First-principles data

## Al(CH₃)₃(a) + RhF₆(a) → Al(CH₃)₃F(a) + RhF₅(a) on a Rh(111) surface
r2SCAN+rVV10//rev-vdW-DF2 results
remark: the same calculation in rev-vdW-DF2 missed its lab check; the energy of spin polarization is rev-vdW-DF2's; a lower minimum lies just before the saddle; only an estimate, as no saddle converged; the slab's lower magnetic state isn't used; further bonds break past the saddle; the top lies below the separated reactants or products
activation barrier from the separately adsorbed reactants: -0.47 eV

## cyclo[CCH(O)CHCHCHCH](ads) + O(ads) → cyclo[CCH(O)CCHCHCH](ads) + OH(ads) on Mo(111)
optB88-vdW//rev-vdW-DF2 results
remark: the same calculation in rev-vdW-DF2 missed its lab check
activation barrier from the separately adsorbed reactants: 1.56 eV

## Langmuir–Hinshelwood step H₂* + Cl* → HCl* + H* on the (0001) surface of Ru precovered with 6.9 Cl per nm², supercell area of 1.02 nm²
optB88-vdW//rev-vdW-DF2 results
remark: the same calculation in rev-vdW-DF2 missed its lab check on clean surfaces' barriers
activation barrier from the separately adsorbed reactants: 1.07 eV